Computed values

We ran r2SCAN meta-GGA on migration of the germanium interstitial in Ti2AlC in P63/mmc and found that its net atomic charge of Ge from Bader analysis, lowest-energy state is -2.36 e, its m_Ge, lowest-energy state is 0 μ_B, its relaxation volume Ω_rel of the lowest-energy state is 9.8 Å3, its minimum Ge-Al distance in the ground state is 2.39 Å and its minimum Ge-Ti distance in the ground state is 2.83 Å.